DFT results

1. orthorhombic CuNa4O4 (space group Cmcm): r²SCAN+rVV10 atomic volume 13.6 Å³ per atom
2. hexagonal AcHCl2 (space group P6_3/mmc): optB86b-vdW density 5.10 g/cm³, formation energy ΔEcp relative to the most competing phases 19 meV per atom
3. cubic Bi4Cs2OF12 (space group F-43m): HSE06 calculated band gap 5.63 eV
4. NaLiZnO2 (space group P3m1): r2SCAN density 3.95 g/cm³, formation energy ΔEcp relative to the most competing phases -11 meV per atom, cohesive energy Ec 3.68 eV/atom